According to PBEsol on HSE06 geometries, Cd_Si in diamond cubic Si (charge 0, spin 1, about C3v symmetry, nucleus: Si with 4 Si at 2.33 to 2.36 Å, 4.71 Å from the atom with the most spin, mean of 3 alike) (remark: the ground state is unsure) has a N↑ − N↓ in the atom's Voronoi cell of 0.015 electrons. At the DFT-HSE06 level, P on O's site in monoclinic HfO2 (P21/c) (charge 0, spin 1/2, on the O site with 3 Hf at a mean 2.08 Å, about C1 symmetry, nucleus: Hf with 6 O at 2.03 to 2.24 Å and 1 P at 2.75 Å, 2.75 Å from the atom with the most spin) (remark: this charge is never the stable one) shows a N↑ − N↓ in the atom's Voronoi cell of 0.036 electrons, a spin-up minus spin-down s occupation in the atom's PAW sphere of 0.001 electrons, a site-projected net spin of p character (PAW sphere) of 0.001 electrons and an integrated d spin density inside the atomic PAW sphere of 0.022 electrons. According to r2SCAN on HSE06 geometries, a vacancy of Si next to interstitial O in 4H-SiC (P63mc) (4H polytype, charge -1, spin 1/2, on the hexagonal site of Si, about Cs symmetry, nucleus: Si with 4 C at 1.87 to 1.90 Å, 4.56 Å from the atom with the most spin, mean of 2 alike) has a N↑ − N↓ in the atom's Voronoi cell of 0.008 electrons. At the r2SCAN on HSE06 geometries level, O_i in β-Si3N4 (charge +1, spin 1/2, about C1 symmetry, nucleus: Si with 1 O at 1.66 Å and 3 N at 1.68 to 1.70 Å, 2.73 Å from the atom with the most spin) shows a N↑ − N↓ in the atom's Voronoi cell of 0.013 electrons.